Simulation summary

- BaNi2Si, (100) surface slab, about 10 Å thick, with Sr for the outermost Ba: HISS+SOC work function Φ 3.18 eV
- ordered Sn3SbTe0.5Se1.5 (space group #2), P on the Se site (P(Se)) (site 2 of 2), 1 in 9: optB88-vdW (remark: doubtful: the cells may differ in a second way, such as a distortion that only some of them made, so their differences needn't come from the stated change) near-Fermi-level density of states (DOS, window half-width ≈ 0.4 eV) 0.413 states/eV per atom
- CaPd2Sb (space group #62), Ta on the Ca site (Ta(Ca)), 1 in 8: r²SCAN cell parameter a 7.794 Å, b 7.130 Å, lattice constant c 5.985 Å, doped-site bond distance d_avg, averaged over the 11 nearest neighbours 3.004 Å, change in average atomic volume -1.313 %
- A15 Mo3Pt (space group Pm-3n): LDA near-Fermi-level density of states (DOS, window half-width ≈ 0.4 eV) 0.938 states/eV per atom
- ordered ZrNBr0.25Cl0.25I0.5 (space group #42): MACE-MPA-0+D3(BJ) (machine-learned potential) Hill-averaged shear modulus G_H 26.32 GPa, VRH Young's modulus 66.24 GPa, maximum phonon frequency at Γ (simulation cell) 735.6 cm⁻¹, ΔE_mix vs. Pmm2 Zr2N2BrI and Pmm2 Zr2N2ClI -1.449 meV/atom, Poisson's ratio from the Hill-averaged bulk and shear moduli 0.258
- zinc metasilicate (space group #160), (11-20) slab, 11.0 Å film: sX-LDA computed bandgap 4.52 eV
- ordered Cs0.5Rb0.5CdP (space group #12): HSE06 cell parameter a 7.675 Å, b 4.432 Å, lattice constant c 11.19 Å, calculated density 4.408 g/cm³, mean nearest-neighbour distance 2.968 Å, mean bond length at the Rb site for 12-fold coordination 3.715 Å
- L12 trinickel silicide, Pt on the Ni site (Pt(Ni)), 1 in 24: r²SCAN substitutional energy 0.14 eV